Simulation summary

- LiAg2PSe4 (No. 82): r2SCAN meta-GGA electron mass (in the ab plane) 0.23 m_e, electron mass (along c) 0.26 m_e
- C5H4AgN2O6Re (No. 14): r2SCAN+rVV10 electron mass (at 2° from the normal to the ab plane) 5.2 m_e, electron mass (at 2° from a) 5.8 m_e, electron mass (along b) 12 m_e
- nickelaustinite (CaNi(AsO4)(OH)): r2SCAN+U electron mass (along c) 0.48 m_e, electron mass (along a) 0.48 m_e, electron mass (along b) 0.54 m_e
- KCu4AsS4 (P21): r2SCAN meta-GGA electron mass (along b) 0.97 m_e, electron mass (at 13° from a) 1.1 m_e, electron mass (at 13° from the normal to the ab plane) 2.0 m_e
- Ba2CaCu2CdO6 (No. 123): r2SCAN meta-GGA electron mass (in the ab plane) 0.67 m_e, electron mass (along c) 24 m_e
- Ge2SiS6 (No. 72): r2SCAN meta-GGA electron mass (along c) 0.46 m_e, electron mass (along a) 0.69 m_e, electron mass (along b) 3.6 m_e
- KTlTiO3 (No. 15): r2SCAN meta-GGA electron mass (along b) 0.54 m_e, electron mass (at 9° from [101]) 0.75 m_e, electron mass (along [10−1]) 4.2 m_e
- Li2Mn(AsO4)(CO3) (P21/m): r2SCAN+U electron mass (along b) 0.52 m_e, electron mass (along [10−1]) 24 m_e